HSE gives ordered Rb$_{0.5}$K$_{0.5}$CaSb (P4mm) a cell length a of 5.366 angstrom, a c-axis length of 8.420 angstrom, a density of 3.070 g/cc, an average nearest-neighbor distance ⟨d$_{NN}$⟩ of 3.327 angstrom and an average nearest-neighbor distance for rubidium atoms of 3.657 angstrom.
HSE gives a tantalum atom occupying a magnesium lattice site (Ta$_{\mathrm{Mg}}$) in B8 MgTe (1 of 36 replaced) a cell length a of 4.202 angstrom, a c-axis length of 6.809 angstrom, a mean dopant-site bond length (CN = 6) of 2.921 angstrom and a change in average atomic volume of -0.246 %.
r²SCAN gives β-SnB$_4$O$_7$ a cell length a of 10.89 angstrom, a b lattice parameter of 4.455 angstrom and a c-axis length of 4.240 angstrom.
GGA-PBEsol gives Cu$_3$SbTe$_4$ (Fmm2) (remark: doubtful: the k-mesh, or the interpolation on it, may be too coarse) a cell length a of 8.499 angstrom and a b lattice parameter of 8.528 angstrom.
r²SCAN predicts that Ca$_2$PdO$_3$ (Immm) has a cell length a of 3.288 angstrom, a b lattice parameter of 3.924 angstrom, a c-axis length of 12.28 angstrom, a density of 4.915 g/cc, an average nearest-neighbor distance ⟨d$_{NN}$⟩ of 2.090 angstrom and an average distance from Ca to its 7 nearest neighbors of 2.496 angstrom.
r²SCAN predicts that Te substituting for Os in Li2NbOsO6 (R-3) (1 in 4) (remark: not the ground state) has a cell length a of 5.132 angstrom, a c-axis length of 13.62 angstrom, a mean dopant-site bond length (CN = 6) of 1.922 angstrom and a change in average atomic volume of 0.411 %.
r²SCAN gives ordered TiTa$_{0.5}$Nb$_{0.5}$C$_2$ (Pmmm) a cell length a of 3.118 angstrom, a b lattice parameter of 4.399 angstrom and a c-axis length of 6.237 angstrom.
r²SCAN predicts that Ta$_2$NbW$_5$ (I4/mmm) has a cell length a of 4.539 angstrom, a c-axis length of 12.85 angstrom, a density of 17.24 g/cc, an average nearest-neighbor distance ⟨d$_{NN}$⟩ of 2.774 angstrom and a min. internuclear distance of 2.768 angstrom.
HSE predicts that a palladium atom occupying a silver lattice site (Pd$_{\mathrm{Ag}}$) in chalcopyrite AgAlSe$_2$ (1 of 10 replaced) has a cell length a of 6.019 angstrom, a c-axis length of 10.88 angstrom, a mean dopant-site bond length (CN = 4) of 2.580 angstrom and a change in average atomic volume of -0.673 %.
r2SCAN+rVV10 predicts that Sb substituting for Bi (site 3 of 3) in Bi3InS6 (Cm) (1 in 9) has a cell length a of 6.843 angstrom, a b lattice parameter of 3.951 angstrom, a c-axis length of 18.68 angstrom, a mean dopant-site bond length (CN = 6) of 2.804 angstrom and a change in average atomic volume of -0.441 %.
GGA-PBEsol gives Pd2SnTe3Se3 (Cm) a cell length a of 12.29 angstrom, a b lattice parameter of 3.982 angstrom and a c-axis length of 8.587 angstrom.
r²SCAN gives a sodium atom occupying a titanium lattice site (Na$_{\mathrm{Ti}}$) in MoSi2-type Ti$_2$Pd (I4/mmm) (1 of 18 replaced) a cell length a of 3.113 angstrom, a c-axis length of 9.961 angstrom, a mean dopant-site bond length (CN = 14) of 2.989 angstrom and a change in average atomic volume of 1.010 %.
r²SCAN gives Al3NP2 (Imm2) a cell length a of 3.595 angstrom, a b lattice parameter of 10.92 angstrom and a c-axis length of 5.047 angstrom.
r²SCAN predicts that CuBiO$_2$ (P$\bar{1}$) has a cell length a of 3.595 angstrom, a b lattice parameter of 5.982 angstrom and a c-axis length of 6.795 angstrom.
r2SCAN+D3(BJ) gives HfSn$_2$S$_3$Se$_3$ (P3m1) a cell length a of 3.723 angstrom and a c-axis length of 18.24 angstrom.
GGA-PBEsol predicts that Mn (Pm$\bar{3}$n) has a cell length a of 4.366 angstrom, a density of 8.768 g/cc, an average nearest-neighbor distance ⟨d$_{NN}$⟩ of 2.247 angstrom and a min. internuclear distance of 2.183 angstrom. In experiments on Mn (phase not stated), the density is 7.4 g/cm³ (293 K, one allotrope, not named).
r²SCAN predicts that CsCuZnSe$_2$ (Cmme) has a cell length a of 6.240 angstrom, a b lattice parameter of 14.18 angstrom and a c-axis length of 6.255 angstrom.
r2SCAN+D3(BJ) gives N substituting for C in Ta2CSeTe (P3m1) (1 in 7) a cell length a of 3.366 angstrom, a c-axis length of 9.305 angstrom, a mean dopant-site bond length (CN = 6) of 2.257 angstrom and a change in average atomic volume of -0.143 %.
r²SCAN predicts that Li substituting for Cr in TaCr2 (Fd-3m) (1 in 16) has a cell length a of 6.889 angstrom, a mean dopant-site bond length (CN = 6) of 2.469 angstrom and a change in average atomic volume of -0.192 %.
r2SCAN+D3(BJ) predicts that MoSeTe (P6$_3$mc) has a cell length a of 3.418 angstrom, a c-axis length of 13.50 angstrom, a density of 7.357 g/cc, an average nearest-neighbor distance ⟨d$_{NN}$⟩ of 2.597 angstrom and a mean interlayer d-spacing of 6.750 angstrom.
r²SCAN predicts that Rb$_2$PdSe$_2$ (Immm) has a cell length a of 3.806 angstrom, a b lattice parameter of 7.666 angstrom and a c-axis length of 10.15 angstrom.
r²SCAN gives Y$_2$PdAu$_3$Ga$_4$ (C222) a cell length a of 5.965 angstrom, a b lattice parameter of 5.972 angstrom and a c-axis length of 10.79 angstrom.
r²SCAN gives As substituting for B in w-BN (P63mc) (1 in 36) a cell length a of 2.564 angstrom, a c-axis length of 4.280 angstrom, a mean dopant-site bond length (CN = 4) of 1.910 angstrom and a change in average atomic volume of 3.352 %.
HSE predicts that Ni$_2$VPO$_7$ (Cm) has a cell length a of 6.295 angstrom, a b lattice parameter of 8.402 angstrom and a c-axis length of 4.717 angstrom.
r²SCAN gives a tin atom occupying an arsenic lattice site (Sn$_{\mathrm{As}}$) (site 1 of 7) in ordered In$_{0.125}$Al$_{0.875}$As$_{0.875}$Sb$_{0.125}$ (Cm) (1 of 21 replaced) a cell length a of 13.64 angstrom, a b lattice parameter of 4.077 angstrom, a c-axis length of 14.33 angstrom, a mean dopant-site bond length (CN = 4) of 2.619 angstrom and a change in average atomic volume of 1.198 %.
r²SCAN predicts that Mn2FeInN (P4/mmm) has a cell length a of 4.118 angstrom and a c-axis length of 3.804 angstrom.
r²SCAN predicts that Hf$_2$Zn$_3$Al$_3$ (Pmmm) has a cell length a of 4.019 angstrom, a b lattice parameter of 4.038 angstrom and a c-axis length of 8.001 angstrom.
r²SCAN predicts that BaNiGa2 (Cmcm) has a cell length a of 4.090 angstrom, a b lattice parameter of 12.08 angstrom and a c-axis length of 7.103 angstrom.
HSE gives Te substituting for Cl (site 2 of 2) in Fr2TaOCl5 (I4mm) (1 in 20) a cell length a of 7.432 angstrom, a c-axis length of 11.18 angstrom, an average distance from the dopant site to its nearest neighbor of 2.751 angstrom and a change in average atomic volume of 2.779 %.
r²SCAN predicts that a tungsten atom occupying a vanadium lattice site (W$_{\mathrm{V}}$) in zircon-type ScVO$_4$ (I4$_1$/amd) (1 of 6 replaced) has a cell length a of 6.791 angstrom, a c-axis length of 6.209 angstrom, a mean dopant-site bond length (CN = 4) of 1.765 angstrom and a change in average atomic volume of 1.828 %.
r²SCAN gives TlSnGaF6 (P3) a cell length a of 5.688 angstrom and a c-axis length of 5.280 angstrom.
r2SCAN+D3(BJ) predicts that Nb$_2$Se$_9$ (C2/c) has a cell length a of 10.93 angstrom, a b lattice parameter of 12.74 angstrom and a c-axis length of 8.189 angstrom.